compound  symmetry  case  functional  remark  result
ordered In₀.₅Ga₀.₅Bi  I4̄2d  (1 1 0) facet  r²SCAN  -  workfunction 4.18 eV
Ni₂Ta₉S₆  P6̄2m  (516̄0) facet, no spin  r²SCAN  perhaps lowered by a distortion  E_surf 1.49 J m-2
ScPdZn₂  Fm3̄m  -  r²SCAN  -  net magnetic moment μ 0.00 Bohr magnetons per atom
Mg5Ga2  Ibam  (112) surface  the study of adsorption in HSE06+D4 (starting from r2SCAN's structures)  -  chlorine adsorption energy E_ads at the HSE06-D4 level -2.34 eV
Sr₂CuN₂  I4/mmm  -  r2SCAN+rVV10  -  crystal elongation from the Wulff construction 1.18; degree of flatness of the equilibrium particle shape 1; Wulff area ratio A_{hkl}/A_total for the dominant form 63 %; average surface energy of the equilibrium crystal shape 0.80 J m-2; formation energy of a 5-nanometer particle -0.484 eV atom⁻¹
Cs₄TlBi₃  Pmm2  -  r²SCAN  -  density ρ 5.40 g/cc; energy above the convex hull of competing phases 28 meV/atom; energy of cohesion 1.92 eV atom⁻¹; density of states at the Fermi level 0.22 per eV per atom
Hf4N3  R3m  (10-14) surface  r2SCAN+rVV10  -  E_surf 2.35 J m-2
Sc₄C₃  I4̄3d  -  r2SCAN+rVV10  -  density ρ 3.87 g/cc; energy above the convex hull of competing phases -57 meV/atom; energy of cohesion 6.37 eV atom⁻¹